Compound; Space group; Case; Method; Remark; Result; observed
HfTiSi2; Pmc21; (010) surface, 15.4 Å film; GGA-PBE; -; theoretical band gap 0.00 eV; -
ordered PbS0.5Te0.5; C2/m, monoclinic; -; HSE06@PBE; -; theoretical band gap 0.83 eV; -
diamond cubic Si; Fd-3m; (111) surface, 6.3 Å film, hydrogen-capped; HSE06@PBE; -; theoretical smallest direct gap 2.773 eV; bulk Si (Fd-3m): smallest direct gap = 3.48 eV
Al2C3Cs3Nb(10-10) surface; P-62m, hexagonal; 21.4-Å-thick slab; GGA-PBE; -; theoretical band gap 0.00 eV; -
AlGaIn2N4; Pm, monoclinic; point defect V_N^{0} (next to 1 Al, 2 Ga and 1 In), 32-site supercell; GGA-PBE; -; "mean outward shift of the defect site's first shell of neighbours 0.040 Å; largest shift of a host atom 0.325 Å"; -
Ge2Bi2S2Te3; Cm; -; GGA-PBEsol; doubtful: the gap is so narrow that the bands may be crossed or inverted; theoretical band gap 0.13 eV; -
InGaAlAs3; Imm2; -; HSE06@PBE; -; theoretical smallest direct gap 0.930 eV; -
α-CNb2; Pnma, orthorhombic; point defect N_C, substitution level 1/8; r²SCAN; -; density of states within about 0.4 eV of the Fermi level 0.337 states/eV per atom; -
Al3Co3Ti2; P-4m2, tetragonal; point defect V_Ti^{0} (next to 8 Al and 4 Co), 32 atoms per supercell, pure elements as reference; GGA-PBEsol; doubtful: it includes the strain energy of another functional's geometry; formation energy 1.44 eV; -
H2NiO2; P-3m1; N substituting for O, under +0.75% of biaxial strain in the (0001) plane, 5.56% N; DFT-LDA; -; "net spin moment of the cell 17 μB; largest spin moment on one atom 1.573 μB"; -
O2PbSn; Pmm2, orthorhombic; -; rVV10; -; formation energy -1.35 eV per atom; -
β-GaS; P6_3/mmc, hexagonal; free-standing 2D crystal, 1L nanosheet; DFT-LDA; -; electron affinity 3.76 eV; -
orthorhombic SnTi3; -; -; GGA-PBEsol; -; density of states within about 0.2 eV of the Fermi level 0.935 states/eV per atom; -
HfV3; Cmmm, orthorhombic; -; GGA-PBEsol; -; density of states within about 0.2 eV of the Fermi level 1.526 states/eV per atom; -
Cd3S2Se(100) surface; Imm2, orthorhombic; 8.4-Å-thick slab; SCAN; -; ionization energy 6.18 eV; -
MoS2Se6W3; P3m1, trigonal; point defect Mo_W^{0} (site 3 of 3), 36 atoms per supercell, pure elements as reference; GGA-PBEsol; doubtful: it includes the strain energy of another functional's geometry; formation energy -0.34 eV; -
Al3AsGaP3; Pmm2, orthorhombic; point defect Sn_Ga, substitution level 1/4; PET-MAD-S 1.6 (machine-learned potential); -; substitution energy 1.06 eV; -
BaCu3Ga4; P4/mmm, tetragonal; point defect Ba_i^{0}, 32-site supercell; GGA-PBEsol; -; density of states within about 0.4 eV of the Fermi level 0.354 states/eV per atom; -
Ge2SnTe3; Cm, monoclinic; -; DFT-LDA; -; volume 27.7 Å³ per atom; -
BaBrCl(100) surface; P4/nmm, tetragonal; 4.9-Å-thick slab; SCAN; -; theoretical smallest direct gap 5.967 eV; -
ordered Pt2Ge1.5Si1.5; P-6m2, hexagonal; -; PW91; -; density of states within about 0.4 eV of the Fermi level 0.314 states/eV per atom; -
Na2S(110) surface; Fm-3m, cubic; 11.3-Å-thick slab; GGA-PBE; -; electron affinity 2.26 eV; -
ordered Hf0.5Zr0.5O2; Pmmn, orthorhombic; point defect Zr_Hf^{0}, 48 atoms per supercell, pure elements as reference; GGA-PBEsol; doubtful; formation energy -0.02 eV; -
ordered MoS1.5Se0.5; P-6m2, hexagonal; -; rev-vdW-DF2; -; "lattice constant a 3.199 Å; lattice constant c 25.00 Å"; -
4H-SZn(11-20) surface; -; 9.5-Å-thick slab; PBE0; -; theoretical smallest direct gap 4.518 eV; bulk SZn (4H, P63mc): band gap = 3.85 eV
BaO6SrTi2; R3m, rhombohedral; point defect Sb_Ti (site 1 of 2), substitution level 1/6; GGA-PBE; doubtful; "net spin moment of the cell 0.192 μB; largest spin moment on one atom 0.059 μB"; -
fcc Pd; -; -; GGA-PBEsol; doubtful; density of states within about 0.4 eV of the Fermi level 1.619 states/eV per atom; -
BiSb(11-20) surface; R3m, rhombohedral; 11.2-Å-thick slab; LAK; -; electron affinity 4.15 eV; -
CdI2-type I2Mg; P-3m1, trigonal; -; DFT-LDA; -; formation energy -1.52 eV per atom; formation enthalpy = -87.5 kcal/mol (298 K)
Ba2OS; R-3m; (11-20) surface, 4.1 Å film; GGA-PBEsol; -; ionization energy 3.85 eV; -
LaYO3; P3m1; -; vdW-DF; -; "theoretical widest gap near the Fermi level 4.091 eV; theoretical gap between filled and empty levels 4.091 eV"; -
Ge2N8SiSn3; C2/m, monoclinic; point defect Si_Sn^{0} (6-fold site), 28 atoms per supercell, pure elements as reference; GGA-PBE; doubtful: it includes the strain energy of another functional's geometry; formation energy -2.98 eV; -